GeSi3C3Sn (P3m1), biaxially strained by -1.5% in the ordered crystal's own (0001) plane by DFT-PBEsol (remark: doubtful) -> DOS near EF (about ±0.4 eV) 0.186 states/eV per atom
NbWTe4 (P-6m2), As-on-Te substitution (next to 3 W), site fraction 1/16 by DFT-PBE (remark: doubtful: the average over energy may be far from the value at the Fermi level itself, and can even change the other way) -> DOS near EF (about ±0.4 eV) 0.546 states/eV per atom
Pt5InSi (P4/mmm), Sb-on-Si substitution, site fraction 1/4 by DFT (LDA) (remark: doubtful) -> DOS near EF (about ±0.4 eV) 0.335 states/eV per atom
VTiO4 (Cmmm) by DFT-PBE -> DOS near EF (about ±0.4 eV) 0.433 states/eV per atom, DOS spin polarization near EF 92.90 %, highest spin magnetic moment among all atomic sites 0.953 μB
NbW3 (P4/mmm), neutral Nb monovacancy, 32-atom supercell by DFT-PBEsol -> DOS near EF (about ±0.4 eV) 0.564 states/eV per atom
Hf4Co7Ge6 (Im-3m), neutral Hf antisite on the Co site (6-fold site), 34-atom supercell by DFT-PBE -> DOS near EF (about ±0.4 eV) 0.504 states/eV per atom
CrSi2 (I4/mmm), Re substituting for Cr, 1 in 9 by AM05 -> DOS near EF (about ±0.4 eV) 0.169 states/eV per atom
LaAc (P4/mmm) by DFT-r2SCAN -> DOS near EF (about ±0.4 eV) 1.591 states/eV per atom, shear modulus (VRH average) 12.74 GPa, E_VRH 32.26 GPa, polycrystalline P-wave velocity 2.335 km/s
TiTaRu2 (P4/mmm), Nb-on-Ti substitution, site fraction 1/8 by DFT-r2SCAN -> DOS near EF (about ±0.4 eV) 0.957 states/eV per atom
WZr3S2Se6 (P3m1) by DFT (LDA) -> DOS near EF (about ±0.4 eV) 0.277 states/eV per atom
InSc5N5Sb (P3m1) by r2SCAN+SOC (remark: doubtful) -> DOS near EF (about ±0.4 eV) 0.171 states/eV per atom
β1-NiZn by WC -> DOS near EF (about ±0.4 eV) 0.359 states/eV per atom
Ti2HfMoC4 (P2/m) by DFT-PBE -> DOS near EF (about ±0.4 eV) 0.357 states/eV per atom
Ag (elemental silver) (Fm-3m) by DFT-PBEsol -> DOS near EF (about ±0.4 eV) 0.277 states/eV per atom, shear modulus (VRH average) 35.59 GPa, E_VRH 97.11 GPa, elastic stiffness constant C11 144.6 GPa, elastic stiffness constant C12 106.6 GPa, elastic stiffness constant C44 54.09 GPa; vs experiment: shear modulus = 30.3 GPa (fcc), Young's modulus = 79 GPa (fcc), C11 = 124 GPa (fcc, 298 K), C12 = 93.4 GPa (fcc, 298 K), C44 = 46.1 GPa (A1, single crystal, 298 K, adiabatic)
AgAl3 (C2/m), In-on-Ag substitution, site fraction 1/9 by DFT-PBEsol (remark: doubtful) -> DOS near EF (about ±0.4 eV) 0.330 states/eV per atom
PtHg4 (Im-3m) by TPSS -> DOS near EF (about ±0.4 eV) 0.201 states/eV per atom
ScCdSn (P-62m) by DFT-r2SCAN -> DOS near EF (about ±0.4 eV) 0.732 states/eV per atom
delta-AuSn (P63/mmc) by DFT-PBE -> DOS near EF (about ±0.4 eV) 0.350 states/eV per atom
BaHfAl4 (F-43m) by DFT-PBE -> DOS near EF (about ±0.4 eV) 0.600 states/eV per atom
alpha-tin (Fd-3m) by PW91 -> DOS near EF (about ±0.4 eV) 0.110 states/eV per atom
TiCoSi (P31m), Bi substituting for Si (next to 3 Co and 6 Ti), 1 in 9 by PBE+rVV10L -> DOS near EF (about ±0.4 eV) 0.784 states/eV per atom
Ni2B (dinickel boride) (I4/mcm), neutral B antisite on the Ni site, 24-atom supercell by DFT-PBE -> DOS near EF (about ±0.4 eV) 0.526 states/eV per atom
Hf3CN2 (P-3m1), +0.8% biaxial epitaxial strain on (0001), i.e. {111} referred to the cubic parent cell by DFT-PBEsol -> DOS near EF (about ±0.4 eV) 0.281 states/eV per atom
β-nickel monoaluminide, Ga-on-Al substitution, 12.5% Ga-doped by DFT-r2SCAN -> DOS near EF (about ±0.4 eV) 0.440 states/eV per atom
Li15Si4 (I-43d), neutral Li monovacancy (12-fold site), 38-atom supercell by DFT-PBEsol (remark: doubtful) -> DOS near EF (about ±0.4 eV) 0.315 states/eV per atom
ordered Mg2.5Zn2.5Au (Pm) by DFT-PBEsol -> DOS near EF (about ±0.4 eV) 0.318 states/eV per atom
TaNbC2 (R-3m), neutral Ta-on-Nb antisite, 28-atom cell by r2SCAN+SOC -> DOS near EF (about ±0.4 eV) 0.319 states/eV per atom
Pt3IrSi4 (Cm) by DFT (LDA) -> DOS near EF (about ±0.4 eV) 0.232 states/eV per atom
YRuBi (F-43m), neutral Bi monovacancy, 24-atom supercell by DFT-PBE -> DOS near EF (about ±0.4 eV) 1.001 states/eV per atom
Sc6B2TlSn (Fm-3m) by DFT-PBEsol -> DOS near EF (about ±0.4 eV) 0.528 states/eV per atom, ΔE_mix vs. Pm-3m Sc3BSn and Pm-3m Sc3BTl -5.652 meV atom⁻¹
ThNi2 (Fd-3m), neutral interstitial B atom, 24-atom supercell by DFT (LDA) -> DOS near EF (about ±0.4 eV) 0.941 states/eV per atom
HfTi2N3 (P-3m1), neutral Ti antisite on the Hf site, 24-atom supercell by DFT-r2SCAN -> DOS near EF (about ±0.4 eV) 0.373 states/eV per atom